crystal; case; functional; remark; barrier to permeation (highest point of the easiest path through the glass, relative to the free gas) [eV]; barrier to diffusion (highest point of the easiest path through the glass, relative to the lowest site) [eV]
a-SiO₂; one NH3 molecule, at one supercell's bottleneck, ringed by 9 Si and 9 O atoms and centred 1.99 Å from the nearest atom of the empty host, with a closest H–O contact of 2.14 Å; rev-vdW-DF2 on r²SCAN+rVV10 geometries; "not checked against measurements; a learned potential made the glass; a lower path may be missing"; 0.17; 0.76